Computed values

orthorhombic Si2CN4 (Aea2), vanadium on the C site
functional: DD-RSH-CAM
distance from the V atom to its nearest neighbour, N (charge +2): 1.68 Å
displacement of the V atom from the lattice site (charge +2): 1.28 Å
distance from the V atom to its nearest neighbour, N (charge +1): 1.60 Å
displacement of the V atom from the lattice site (charge +1): 1.12 Å
distance from the V atom to its nearest neighbour, N (charge 0): 1.65 Å
displacement of the V atom from the lattice site (charge 0): 1.10 Å